single N2 molecule in an interstitial position in amorphous 1:2 In-Zn oxide, E_F = E_C, N2 gas reference, site bordering a void, molecular N2 for q = 0, one N without metal bonds, the other with N–Zn bond length 2.29 Å | HSE06 (relaxed in HSE06) (remark: a learned potential made the glass; not checked against measurements; without dispersion; one site in one model) | E^f (q = 0): 2.70 eV
gaseous GeEt4, name: tetraethylgermane | PBE0-D3(BJ)//ωB97X-D3(BJ) (remark: not checked against measurements) | VIE: 8.96 eV | adiabatic ionisation energy: 8.16 eV
Nb4N3 (I4/mmm), Al on N's site, the lowest of the inequivalent sites | optB86b-vdW on r2SCAN geometries (remark: not checked against measurements) | Al impurity formation energy, referenced to bulk Al and N2: 7.38 eV
alpha-cristobalite SiO2 (101) surface carrying 4.9 × 10¹⁴ single silanols/cm², band of the Mo-O stretch of OH bonded to Mo (one mode per cell) at the reacting site after the step O-MoCl4* + H2O + H2O → O-MoCl3(OH)* + HCl + H2O (earlier: MoCl5 binds at O-H and loses Cl as HCl), slab model with a cell area of 1.6 nm² | PBEsol (remark: not checked against measurements; the product may have lower forms) | out-of-plane IR intensity per cell: 3.1 km/mol
aqueous conversion of [ZrF3(OH)(H2O)4] (dodecahedral, singlet) to [ZrF3(OH)(H2O)3] (capped octahedral, singlet), reaction balanced with liquid water | r2SCAN-D4/SMD//B3LYP-D4 with no outer waters (remark: not checked against measurements) | standard Gibbs free energy change at 25 °C: 2.9 kJ mol⁻¹
amorphous mixed oxide of indium, gallium and zinc in the atomic proportions 2:3:1, O atom (neighbours Ga at 1.86 Å (which has 4 O), Ga at 2.04 Å (4 O), Zn at 2.13 Å (4 O), In at 2.20 Å (6 O); 2.71 Å from the defect) at an O vacancy holding two H (charge 0; as two H on metals; the missing O was bonded to 1 In and 2 Ga; nearest metals Ga at 1.8 Å, In at 2.1 Å, Ga at 2.5 Å, Zn at 3.3 Å and Ga at 3.4 Å) | LAK ΔSCF on r2SCAN geometries (remark: not checked against measurements; a learned potential made the glass) | O 1s BE shift vs. mean O BE of the defect-free film: 0.05 eV
bare amorphous HfO2, ligand transfer O* + COF2 → O-COF* + F*, which hands F to a top Hf atom (originally bonded to 5 O), 1.19 nm² cell | HSE06-D3(BJ)//r2SCAN+rVV10 (remark: not checked against measurements; one patch of a glass that a learned potential made) | energy of adsorption before the reaction step (negative if bound): -2.15 eV | ΔE from the separated reactants to the product: -3.17 eV | E_rxn at the lowest-energy site found, separated reactants → product: -3.35 eV
β-ZrF4(-111) slab, reaction Zr(acac)* + F* + Sn(acac)2(g) → Zr(acac)2* + SnF(acac)(g) at a top Zr atom (originally bonded to 6 F), in-plane supercell area: 1.80 nm2 | HSE06-D3(BJ)//r2SCAN+rVV10 (remark: not checked against measurements) | reaction energy for uptake of the ligand: -0.27 eV